Computed values

| formula | space group | case | functional | result |
|---|---|---|---|---|
| TiZnCd2In3 | C2/m | - | r2SCAN meta-GGA | density 7.374 g/cm³; mean distance to the nearest neighbour 2.962 Å; lattice constant a 10.21 Å; lattice constant b 6.013 Å; lattice constant c 6.054 Å; β of the conventional cell 124.2 ° |
| C3H5AuClN | No. 11 | under 8 GPa pressure | r2SCAN+D3(BJ) | volume 9 Å³/atom |
| GdSBr | P4/nmm | - | MACE-MPA-0 (machine-learned potential) | volume 24 Å³/atom |
| HfZr2Ni4Ge4 | No. 71 | - | r2SCAN meta-GGA | energy of formation -0.7 eV/atom |